DFT results

hybrid DFT (HSE06) run on 4H-CSi, point defect Al_C, k configuration on the C sublattice, M(q = +3) = 2 μ_B, M(q = +2) = 1 μ_B (remark: the spin is unsure; the same atoms are lower as another defect; such values missed their lab check) finished: emission width at 0 K (electron capture at charge +3) = 0.40 eV
HISS run on AlN, point defect Sb_N, M_tot = 0 μ_B at q = +6, M_tot = 1 μ_B at q = +5 (remark: one charge is never the lowest (negative U); an unsure charge correction; such values missed their lab check) finished: emission width at 0 K (electron capture at charge +6) = 0.55 eV
HISS run on monoclinic O2Zr (No. 14), point defect C_O, at the O site with 3 Zr neighbors (average distance 2.09 Å), spin moment 1 μB in the +1 charge state and 0 μB in the 0 charge state, with the 0 charge state in a metastable structure (remark: one charge is never the lowest (negative U); the host also self-traps holes; such values missed their lab check) finished: emission width at 0 K (hole capture at charge 0) = 0.59 eV
hybrid DFT (HSE06) run on m-HfO2, Y_Hf-H_i complex, net magnetization 1 μB (q = -1), 0 μB (q = -2), metastable geometry for q = -1 (remark: one charge is never the lowest (negative U); the pair isn't bound at some charges; such values missed their lab check) finished: emission width at 0 K (electron capture at charge -1) = 0.59 eV